Formula  Space group  Case  Functional  Remark  Result
Li2ZnCl4  Fd-3m  -  r2SCAN meta-GGA  -  strongest infrared line wavenumber 238 cm⁻¹; absolute infrared intensity of the most intense band 1787 km/mol; sum of infrared (IR) band intensities 1922 km/mol; highest polar LO phonon frequency 368 cm⁻¹
SrSnS3  Pnma  p-type conduction  HSE06+SOC  -  S at carrier concentration 1e+18 cm⁻³ and T = 900 K 714 uV/K; S at carrier concentration 1e+19 cm⁻³ and T = 900 K 516 uV/K; S at carrier concentration 1e+20 cm⁻³ and T = 900 K 318 uV/K; S at carrier concentration 1e+21 cm⁻³ and T = 900 K 126 uV/K
orthorhombic Ca2Si  -  -  HSE06+SOC  -  conductivity-to-relaxation-time ratio (undoped, a direction, 600 K) 0.0054 ×10¹⁸ per Ω m s; conductivity-to-relaxation-time ratio (undoped, a direction, 900 K) 0.099 ×10¹⁸ per Ω m s; undoped electrical conductivity over relaxation time along the b axis at 600 K 0.0061 ×10¹⁸ per Ω m s; undoped electrical conductivity over relaxation time along the b axis at 900 K 0.11 ×10¹⁸ per Ω m s; σc/τ (undoped, 600 K) 0.0022 ×10¹⁸ per Ω m s; σc/τ (undoped, 900 K) 0.049 ×10¹⁸ per Ω m s
VO  Pmmn  temp. 300 K  r²SCAN+U  -  κph ∥ a 74 W/(m·K); b-axis lattice thermal conductivity 62 W/(m·K); c-axis phonon thermal conductivity kph 56 W/(m·K)
CaAlO(BO3)  Ccc2  electrons  HSE06+SOC  -  S at carrier concentration 1e+18 cm⁻³ and T = 300 K -410 uV/K; S at carrier concentration 1e+19 cm⁻³ and T = 300 K -219 uV/K; S at carrier concentration 1e+20 cm⁻³ and T = 300 K -71 uV/K
CaBi2  Cmcm  -  r²SCAN+rVV10  -  wavenumber shift per unit pressure of the highest-lying mode 7.4 cm-1/GPa; mode Grüneisen parameter γ of the highest optical phonon 1.82; minimum of −∂ln ωi/∂ln V over modes with ωi ≥ 50 cm-1 1.0; volumetric elastic modulus 43 GPa
Ca2MgWN4  Pmn21  -  r2SCAN meta-GGA  signs depend on the cell's orientation  electronic term of the EO tensor element r33 0.53 pm/V; electronic term of the EO tensor element r13 -0.46 pm/V; electronic term of the EO tensor element r23 -0.45 pm/V; electronic term of the EO tensor element r51 -0.47 pm/V; electronic term of the EO tensor element r42 -0.44 pm/V
La3YO6  R-3  -  r2SCAN meta-GGA  -  average self-force constant of La 206 N/m; average self-force constant of Y 230 N/m; average self-force constant of O 124 N/m
SrCd2Sb2  P-3m1  n-type carriers  HSE06+SOC  -  peak relaxation-time-normalized power factor at room temperature with S at least 100 μV K⁻¹ in absolute value 6.0 ×10¹⁰ W/(m K² s); peak relaxation-time-normalized power factor at 600 K with S at least 100 μV K⁻¹ in absolute value 13 ×10¹⁰ W/(m K² s); peak relaxation-time-normalized power factor at 900 K with S at least 100 μV K⁻¹ in absolute value 38 ×10¹⁰ W/(m K² s)
CaGa2O4  Fd-3m  -  r2SCAN meta-GGA  without LO-TO splitting  highest-frequency Γ mode without LO–TO splitting 711 cm⁻¹
AgPd2S3  P-3m1  at 300 K  r2SCAN meta-GGA  -  phonon frequency below which 50% of the heat is carried 42 cm⁻¹; phonon frequency below which 90% of the heat is carried 235 cm⁻¹
CsSbO(OH)4  P-1  -  r2SCAN meta-GGA  -  volume per atom 12.5 Å3/atom
Nd2Cu2O5  Pbam  -  r2SCAN meta-GGA  -  highest lattice vibrational frequency 715 cm⁻¹; maximum ωLO(Γ) 715 cm⁻¹; centroid of the phonon DOS 289 cm⁻¹; Debye temp. (from avg. phonon frequency) 555 K; largest gap in the vibrational density of states (VDOS) 40 cm⁻¹; vibrational zero-point energy 53.8 meV/atom
Zr2Pd2InBi  I-42d  at 600 K  r2SCAN meta-GGA  -  frequency below which phonons contribute 50% of κL in 100 nm grains 54 cm⁻¹; frequency below which phonons contribute 90% of κL in 100 nm grains 136 cm⁻¹
Cu2ZnSnS4  I-4  -  r2SCAN meta-GGA  -  mh* (Fröhlich model) 0.67 mₑ; Fröhlich effective mass for electrons 0.12 mₑ
fluorite-type PtSn2  -  -  PBEsol+SOC  -  plasma frequency 5.4 eV; r.m.s. band velocity at the Fermi level 0.85 ×10⁶ m/s; DOS at EF summed over both spin channels 0.34 per eV per atom; λ 0.35; λtr 0.36; λtr-weighted median phonon energy 9.4 meV
Er2Mg2Ru  I4/mmm  -  r2SCAN meta-GGA  -  phonon cutoff energy 29 meV
EuSnSbO6  P312  temp. 300 K  r2SCAN meta-GGA  -  κph ∥ a 9.8 W/(m·K); b-axis lattice thermal conductivity 9.8 W/(m·K); c-axis phonon thermal conductivity kph 7.4 W/(m·K)
ZnMnSn2O6  R3  -  r²SCAN+U  -  r.m.s. amplitude of thermal vibration of Zn along the c-axis at T = 298 K 0.094 angstrom; √⟨u_⊥c²⟩ of Zn at 298 K 0.081 angstrom; r.m.s. amplitude of thermal vibration of Mn along the c-axis at T = 298 K 0.083 angstrom; √⟨u_⊥c²⟩ of Mn at 298 K 0.077 angstrom; r.m.s. amplitude of thermal vibration of Sn along the c-axis at T = 298 K 0.072 angstrom; √⟨u_⊥c²⟩ of Sn at 298 K 0.060 angstrom
TlAsF6  R-3  -  r2SCAN meta-GGA  -  highest lattice vibrational frequency 720 cm⁻¹; maximum ωLO(Γ) 720 cm⁻¹; centroid of the phonon DOS 302 cm⁻¹; Debye temp. (from avg. phonon frequency) 579 K; largest gap in the vibrational density of states (VDOS) 138 cm⁻¹; vibrational zero-point energy 56.1 meV/atom
SnGeS2  Pmc21  temp. 300 K  r²SCAN+rVV10  -  median group velocity vg of the heat carriers in the direction of maximum thermal conductivity 1.5 km s⁻¹; median lifetime of the phonons responsible for heat conduction along the easiest heat-flow direction 6.8 ps
Hf2ZrNi4Bi4  I-42m  -  r2SCAN meta-GGA  -  r.m.s. amplitude of thermal vibration of Hf along the c-axis at T = 298 K 0.066 angstrom; √⟨u_⊥c²⟩ of Hf at 298 K 0.068 angstrom; r.m.s. amplitude of thermal vibration of Zr along the c-axis at T = 298 K 0.072 angstrom; √⟨u_⊥c²⟩ of Zr at 298 K 0.066 angstrom; r.m.s. amplitude of thermal vibration of Ni along the c-axis at T = 298 K 0.075 angstrom; √⟨u_⊥c²⟩ of Ni at 298 K 0.074 angstrom
IrP3O9  P-1  n-type carriers  HSE06+SOC  -  S at carrier concentration 1e+18 cm⁻³ and T = 300 K -614 uV/K; S at carrier concentration 1e+19 cm⁻³ and T = 300 K -417 uV/K; S at carrier concentration 1e+20 cm⁻³ and T = 300 K -232 uV/K; S at carrier concentration 1e+21 cm⁻³ and T = 300 K -89 uV/K
AgCd2InS4  I-42m  n-type carriers  PBEsol on HSE06 bands  -  drift mobility at room temperature 540 cm2/V·s; weighted mobility μw at room temperature 37 cm2/V·s; diffusivity D (T = 300 K) 14 cm²/s; carrier momentum relaxation time τm at room temperature 55 fs; acoustic-mode share of the electrical resistance to the nearest 5 per cent 5; m*_cond(300 K) 0.18 mₑ
PbZrO3  R-3  -  r²SCAN+rVV10  -  average Pb vibrational frequency ωav 88 cm⁻¹; average Zr vibrational frequency ωav 219 cm⁻¹; average O vibrational frequency ωav 387 cm⁻¹
FeGa3  P42/mnm  p-type conduction  HSE06+SOC  -  largest ratio of power factor to scattering time at room temperature 13 ×10¹⁰ W/(m K² s); largest ratio of power factor to scattering time at 600 K 29 ×10¹⁰ W/(m K² s); largest ratio of power factor to scattering time at 900 K 41 ×10¹⁰ W/(m K² s)
RhSbAs  P21/c  -  r²SCAN+SOC  The undoped crystal's own electrons and holes change the coefficient by 10 μV/K or more up to 10¹⁹ per cm³ at 600 K and up to 10²⁰ at 900 K, and the second set's often at heavier doping and lower temperature too. Those values hang on the gap, and on giving electrons and holes the same relaxation time. r2SCAN usually makes a gap too narrow. HSE06 gives these bands a gap of 0.59 eV  undoped electrical conductivity normalised by relaxation time τ (third principal axis, 300 K) 0.00082 ×10¹⁸ per Ω m s; undoped electrical conductivity normalised by relaxation time τ (third principal axis, 600 K) 0.13 ×10¹⁸ per Ω m s; undoped electrical conductivity normalised by relaxation time τ (third principal axis, 900 K) 1.1 ×10¹⁸ per Ω m s
Lu2Cu2O5  Pna21  -  r²SCAN and HSE06  -  elastic modulus c44 54.5 GPa; elastic modulus c55 78.2 GPa; elastic modulus c66 36.2 GPa
BaSc2F8  C2/m  temp. 300 K  r2SCAN meta-GGA  -  κph ∥ a 3.3 W/(m·K); b-axis lattice thermal conductivity 2.7 W/(m·K); c-axis phonon thermal conductivity kph 3.6 W/(m·K)
AgZnGaTe3  Cm  holes  HSE06+SOC  -  S at carrier concentration 1e+18 cm⁻³ and T = 900 K 530 uV/K; S at carrier concentration 1e+19 cm⁻³ and T = 900 K 408 uV/K; S at carrier concentration 1e+20 cm⁻³ and T = 900 K 223 uV/K; S at carrier concentration 1e+21 cm⁻³ and T = 900 K 73 uV/K
half-Heusler ZrRhSb  -  p-type conduction  r²SCAN+SOC  The undoped crystal's own electrons and holes change the coefficient by 10 μV/K or more up to 10¹⁸ per cm³ at 900 K, and the second set's often at heavier doping and lower temperature too. Those values hang on the gap, and on giving electrons and holes the same relaxation time. HSE06 gives these bands a gap of 1.49 eV  S at carrier concentration 1e+18 cm⁻³ and T = 900 K 689 uV/K; S at carrier concentration 1e+19 cm⁻³ and T = 900 K 514 uV/K; S at carrier concentration 1e+20 cm⁻³ and T = 900 K 321 uV/K; S at carrier concentration 1e+21 cm⁻³ and T = 900 K 162 uV/K
CsZn4P3  P4/mmm  -  r2SCAN meta-GGA  -  rms atomic displacement of cesium per Cartesian direction at 298 K 0.140 angstrom; rms atomic displacement of zinc per Cartesian direction at 298 K 0.119 angstrom; rms atomic displacement of phosphorus per Cartesian direction at 298 K 0.099 angstrom